PBEsol on HSE06 geometries gives a defect pair of a B atom occupying a Ga lattice site and interstitial H (B_Ga–H_i) in GaAs (charge 0, spin 1/2, about C3v symmetry, nucleus: Ga with 4 As at 2.45 to 2.46 Å, 10.49 Å from the atom with the most spin, mean of 3 alike) (remark: the isotropic part lacks core polarization) an A_iso(⁶⁹Ga) of 10.1 MHz and an axial hyperfine coupling constant b of ⁶⁹Ga (with A∥ = a + 2b) of 0.20 MHz.
r2SCAN on HSE06 geometries predicts that a defect pair of a Li atom occupying a Ga lattice site and a Mg atom occupying a Ga lattice site (Li_Ga–Mg_Ga) in GaN (charge -1, spin 1, about Cs symmetry, nucleus: Ga with 4 N at 1.92 to 1.96 Å, 1.92 Å from the atom with the most spin, mean of 2 alike) (remark: the isotropic part lacks core polarization; in a test radical the isotropic part was over 25% off the all-electron value) has an A_iso(⁶⁹Ga) of -53.4 MHz and an axial hyperfine coupling constant b of ⁶⁹Ga (with A∥ = a + 2b) of -0.69 MHz.
DD-PBE0 on HSE06 geometries gives an oxygen divacancy (Vac_O–Vac_O) in beta-Ga2O3 (No. 12) (charge +1, spin 1/2, on the O site with 3 Ga at a mean 1.91 Å and the O site with 3 Ga at a mean 1.87 Å, about C1 symmetry, nucleus: Ga with 5 O at 1.91 to 2.04 Å, 3.34 Å from the atom with the most spin) (remark: this charge is never the stable one; the isotropic part lacks core polarization) an A_iso(⁶⁹Ga) of 232 MHz and an axial hyperfine coupling constant b of ⁶⁹Ga (with A∥ = a + 2b) of 13.6 MHz.
r2SCAN on HSE06 geometries gives a Cu atom occupying a Ga lattice site (Cu_Ga) in GaP (charge 0, spin 1, about C3v symmetry, nucleus: Ga with 4 P at 2.34 to 2.37 Å, 3.8 Å from the atom with the most spin, mean of 3 alike) (remark: sensitive to the k-mesh; rough, as it's sensitive to the k-mesh; the isotropic part lacks core polarization; in a test radical the isotropic part was over 25% off the all-electron value) an A_iso(⁶⁹Ga) of 5.12 MHz and an axial hyperfine coupling constant b of ⁶⁹Ga (with A∥ = a + 2b) of 2.57 MHz.
PBEsol on HSE06 geometries gives a defect pair of a Ga atom occupying an Al lattice site and a N atom occupying an O lattice site (Ga_Al–N_O) in corundum (Al2O3) (charge +2, spin 1/2, about C1 symmetry, nucleus: Ga with 5 O at 1.82 to 2.13 Å, part of the defect, 2.64 Å from the atom with the most spin) (remark: the isotropic part lacks core polarization) an A_iso(⁶⁹Ga) of -25.4 MHz and an axial hyperfine coupling constant b of ⁶⁹Ga (with A∥ = a + 2b) of 2.02 MHz.